According to r2SCAN+U, triclinic Na2Ni(SeO4)2·2H2O (space group P-1, no. 2) has an electron effective mass for density of states calculations of 0.56 m₀, an effective conduction band density of states (300 K) of 1.1e+19 per cm³, an E(next same-spin CB) − E(lowest CB) of 0.36 eV, a m_h* of 8.6 m₀, a valence-band density-of-states effective mass of 11 m₀ and an effective density of states at the valence band edge at 300 K of 9.3e+20 per cm³.
According to r2SCAN+rVV10, monoclinic Ga2I8Pd (space group C2/m, no. 12) has an average QTAIM atomic volume of Pd of 20.2 Å3, an average QTAIM atomic volume of Ga of 15.6 Å3 and an average QTAIM atomic volume of I of 46.9 Å3.